Task: estimate the r²SCAN with the gap of HSE06, with independent particles result for monoclinic KLa2NbO6 in C2/m.
Answer: highest principal refractive index at 450 nm 2.04

Q: What does r²SCAN with the gap of HSE06, with independent particles give for cubic CsPaO3 in Pm-3m?
A: The highest principal refractive index at 450 nm is 2.09.

Task: estimate the r²SCAN with the gap of G0W0@r²SCAN, with independent particles result for cubic Ba3WO6 in Fm-3m (gap: G0W0, wavelength: 450, height: 90).
Answer: highest principal refractive index at 450 nm 2.08

Task: estimate the r²SCAN with the gap of HSE06, with independent particles result for Y4Ga2O9 in P21/c.
Answer: highest principal refractive index at 450 nm 1.91

Task: estimate the r²SCAN with the gap of HSE06, with independent particles result for orthorhombic ScNbO4 in Cmcm.
Answer: highest principal refractive index at 450 nm 2.40

Q: What does r²SCAN with the gap of HSE06, with independent particles give for cubic Ra3WO6 in Fm-3m?
A: The highest principal refractive index at 450 nm is 2.14.

Q: What does r²SCAN with the gap of HSE06, with independent particles give for orthorhombic BiTaO4 in Pnna?
A: The highest principal refractive index at 450 nm is 2.37.

Q: What does r²SCAN with the gap of HSE06, with independent particles give for cubic RaZrO3 in Pm-3m?
A: The highest principal refractive index at 450 nm is 2.13.

Q: What does r²SCAN with the gap of HSE06, with independent particles give for monoclinic MgWO4?
A: The highest principal refractive index at 450 nm is 2.24.

Task: estimate the r²SCAN with the gap of HSE06, with independent particles result for perovskite BaSnO3.
Answer: highest principal refractive index at 450 nm 2.13

Task: estimate the r²SCAN with the gap of HSE06, with independent particles result for CaFe2O4-type SrY2O4.
Answer: highest principal refractive index at 450 nm 1.98

Task: estimate the r²SCAN with the gap of HSE06, with independent particles result for orthorhombic Ca3Ga4O9 in Cmm2.
Answer: highest principal refractive index at 450 nm 1.84